| crystal | space group | case | method | result |
|---|---|---|---|---|
| NbCrN | P4/nmm | +3% shear strain between [100] and [001] | PBEsol+DMFT | largest lasting magnetic moment of any d shell in the paramagnetic regime 0.140 Bohr magnetons; maximum instantaneous local moment of a d shell 1.916 Bohr magnetons; ratio of the quasiparticle effective mass to the band mass 1.225 |
| Ti<sub>2</sub>ZrB<sub>2</sub> | I4/mmm, #139 | - | PBEsol+DMFT | largest lasting magnetic moment of any d shell in the paramagnetic regime 0.221 Bohr magnetons; maximum instantaneous local moment of a d shell 1.626 Bohr magnetons; ratio of the quasiparticle effective mass to the band mass 1.192 |
| V<sub>2</sub>ZnO<sub>6</sub> | C2, #5 | -0.75% (100) biaxial strain | PBEsol+DMFT | largest lasting magnetic moment of any d shell in the paramagnetic regime 0.053 Bohr magnetons; maximum instantaneous local moment of a d shell 1.467 Bohr magnetons |
| Cu3Au-type Pt<sub>3</sub>V | - | - | PBEsol+DMFT | largest lasting magnetic moment of any d shell in the paramagnetic regime 1.369 Bohr magnetons; maximum instantaneous local moment of a d shell 2.223 Bohr magnetons; ratio of the quasiparticle effective mass to the band mass 2.102 |
| RuTa | P4/nmm, #129 | - | PBEsol+DMFT | largest lasting magnetic moment of any d shell in the paramagnetic regime 0.165 Bohr magnetons; maximum instantaneous local moment of a d shell 1.529 Bohr magnetons; ratio of the quasiparticle effective mass to the band mass 1.159 |
| Nb<sub>3</sub>HfCN<sub>3</sub> | P3m1, #156 | - | PBEsol+DMFT | largest lasting magnetic moment of any d shell in the paramagnetic regime 0.076 Bohr magnetons; maximum instantaneous local moment of a d shell 1.627 Bohr magnetons; ratio of the quasiparticle effective mass to the band mass 1.050 |
| C49 TiSi2 | Cmcm | - | PBEsol+DMFT | largest lasting magnetic moment of any d shell in the paramagnetic regime 0.025 Bohr magnetons; maximum instantaneous local moment of a d shell 1.632 Bohr magnetons; ratio of the quasiparticle effective mass to the band mass 1.099 |
| NbSi<sub>3</sub>C<sub>4</sub> | R3m, #160 | - | PBEsol+DMFT | largest lasting magnetic moment of any d shell in the paramagnetic regime 0.155 Bohr magnetons; maximum instantaneous local moment of a d shell 1.630 Bohr magnetons; ratio of the quasiparticle effective mass to the band mass 1.076 |
| Cr<sub>2</sub>FeS<sub>4</sub> | C2/m, #12 | under an applied pressure of 3 GPa | PBEsol+DMFT | largest lasting magnetic moment of any d shell in the paramagnetic regime 0.695 Bohr magnetons; maximum instantaneous local moment of a d shell 2.084 Bohr magnetons; ratio of the quasiparticle effective mass to the band mass 1.724 |
| Co4PtNi | P6/mmm | at 9 GPa | PBEsol+DMFT | largest lasting magnetic moment of any d shell in the paramagnetic regime 1.069 Bohr magnetons; maximum instantaneous local moment of a d shell 1.702 Bohr magnetons; ratio of the quasiparticle effective mass to the band mass 2.645 |
| Ga<sub>2</sub>TiMg | P4/mmm, #123 | uniaxially strained by +1.6% along [001] | PBEsol+DMFT | largest lasting magnetic moment of any d shell in the paramagnetic regime 0.246 Bohr magnetons; maximum instantaneous local moment of a d shell 1.693 Bohr magnetons; ratio of the quasiparticle effective mass to the band mass 1.278 |
| RhMgN | P4/mmm, #123 | - | PBEsol+DMFT | largest lasting magnetic moment of any d shell in the paramagnetic regime 0.144 Bohr magnetons; maximum instantaneous local moment of a d shell 1.255 Bohr magnetons; ratio of the quasiparticle effective mass to the band mass 1.167 |